First-principles data

rev-vdW-DF2 run on rhombohedral Sr2AuN (11-20) surface in R-3m, no. 166, 7.6 Å thin film finished: ionization energy = 2.85 eV
TASK run on monoclinic W3Mo2S6Se4 in Cm, no. 8, two-dimensional structure, 2 monolayers finished: ionization energy = 5.27 eV
HSE12s run on beta-CsBiS2 (0 0 1) surface in P2_1/c, no. 14, 10.8 Å thin film finished: ionization energy = 4.87 eV
r²SCAN run on monoclinic BaAgSbSe3 (0 1 0) surface in P2_1/m, no. 11, 12.7 Å thin film finished: ionization energy = 4.70 eV
optB86b-vdW run on monoclinic Hf3S2Se3Te in Cm, no. 8, two-dimensional structure, 1L finished: ionization energy = 5.21 eV
HLE16 run on MgCdZn4O6 in C2/m, (100) surface, 13.0 Å film finished: ionization energy = 6.72 eV
r²SCAN run on monoclinic Ag2Te2S (0 1 0) surface in C2/m, no. 12, 4.2 Å thin film finished: ionization energy = 5.49 eV
r2SCAN+D3(BJ) run on CoC4N2H8O4 in C2/m, sheet, 1 layer finished: ionization energy = 4.84 eV
r2SCAN+D3(BJ)-ATM run on monoclinic Ga5P3As2 (0 1 0) surface in Cm, no. 8, 7.8 Å thin film finished: ionization energy = 5.45 eV
r2SCAN+D3(BJ)-ATM run on orthorhombic AgAlO2 (1 0 0) surface in Pna2_1, no. 33, 10.7 Å thin film finished: ionization energy = 5.46 eV
GGA-PBEsol run on HfS2, Se_{S} center in a sheet, 1 out of 24 finished: ionization energy = 6.26 eV
vdW-DF run on orthorhombic Ba2PbF6 (0 0 1) surface in Immm, no. 71, 12.8 Å thin film finished: ionization energy = 5.26 eV
GGA-PBEsol run on In4AlPSb4 in Imm2, (100) surface, 4.4 Å film finished: ionization energy = 5.02 eV
HSE run on orthorhombic SnGeTe2 (1 0 0) surface in Fdd2, no. 43, 10.8 Å thin film finished: ionization energy = 4.78 eV
HISS run on orthorhombic perovskite YInO3 (0 0 1) surface, 8.2 Å thin film finished: ionization energy = 7.34 eV
rVV10 run on monoclinic MoTlOCl4 in C2, no. 5, two-dimensional structure, 2 monolayers finished: ionization energy = 6.26 eV
GGA-PBEsol run on InGaNAs in P3m1, (11-20) surface, 5.6 Å film finished: ionization energy = 5.15 eV
GGA-PBEsol run on SrBiF5 in C2/c, (110) surface, 8.4 Å film finished: ionization energy = 7.00 eV
LDA run on LiMgN in F-43m, (110) surface, 7.0 Å film finished: ionization energy = 4.35 eV
GGA-PBEsol run on tetragonal LaRhGeO (1 0 0) surface in P4/nmm, no. 129, 4.1 Å thin film (remark: doubtful: the k-points may have missed a band edge, or a crossing of bands) finished: ionization energy = 4.32 eV
r²SCAN run on tetragonal TiVO4 (1 1 0) surface in I4_1md, no. 109, 11.4 Å thin film finished: ionization energy = 5.83 eV
r2SCAN+D3(BJ) run on orthorhombic MgZnSe2 (1 0 0) surface in Pmn2_1, no. 31, 8.2 Å thin film finished: ionization energy = 6.29 eV
HSE run on InAl3Sb4 in Cm, (010) surface, 11.1 Å film finished: ionization energy = 5.16 eV
r²SCAN run on Ge in P43212, (100) surface, 14.8 Å film, hydrogen-capped finished: ionization energy = 5.04 eV